(2×1)-reconstructed Si(100) surface with each dimer atom capped by a single H, band of the antisymmetric C-H stretch of CH3 bonded to O (the higher in wavenumber of 2 such; 2 modes per cell) at the reacting site after the step Si-H* + Si(nPr)(OMe)3 → Si-Si(nPr)(OMe)2* + MeOH, simulation cell of 1.2 nm²
functional: PBEsol
remark: not checked against measurements; the product may have lower forms
per-cell infrared absorption intensity for light polarized normal to the surface: 1.9 km/mol

fourth transition state in the aqueous cleavage of the Si-O bond of Si(OH)2F-OSi(OH)3 (a cluster model of SiO2) by water, 3 further explicit waters, in pure water, associative path; at this point: Si-O breaks
functional: ωB97M-V/SMD//B3LYP-D4
Si–O(leaving group) Wiberg bond index: 0.21
intrinsic atomic orbital partial charge on the central silicon atom: 1.97 e
partial charge on the leaving oxygen from intrinsic atomic orbital analysis: -0.89 e